Simulation summary

Q: What does HSE06 hybrid DFT give for CaN6 (Fddd) (-3.6% equibiaxial strain in (100)) (remark: doubtful)?
A: The harmonic average of the effective mass of holes over crystal directions is 3.224 mₑ.

Task: estimate the DFT (PBEsol) result for Ba2Zn7Tl (P-4m2).
Answer: heat of formation -0.17 eV atom⁻¹